Simulation summary

Crystal	Symmetry	System	Functional	Result
Na6Mn7O14	R-3	-	PBE+U	lattice constant a 8.121 Å; lattice constant c 16.26 Å
wolframite-type TaScO$_4$	-	+3% uniaxial strain parallel to [001]	DFT-PBE	hole mass (harmonic mean over directions) 3.587 m_e; energy relative to the unstrained cell 6.897 meV/atom; uniaxial stress, positive in tension 6.445 GPa
InGa4YN6	Cm	-	GFN1-xTB (tight binding)	bulk modulus 91 GPa
hexagonal In$_2$SeS	P$\bar{6}$m2, No. 187	-	PBE+D3(BJ)	hole mass (harmonic mean over directions) 0.180 m_e